C7H7N5S (No. 15) by r2SCAN+rVV10 -> mean atomic volume 10.1 Å^3/atom
La5Se5S2 (No. 12) by r2SCAN+rVV10 -> closest La–S contact distance 2.81 Å, closest La–Se contact distance 2.97 Å
Th8HfS17 (No. 12) by r²SCAN -> net magnetization 0.020 T, spin polarisation at the Fermi level -35 %
BaFe2AsP (No. 107) by r²SCAN -> B/G ratio 1.53, compressional wave velocity 4.50 km s⁻¹, transverse sound velocity 2.66 km s⁻¹, v_m 2.94 km s⁻¹, Θ_D 321 K, κ_min 0.73 W/(m·K)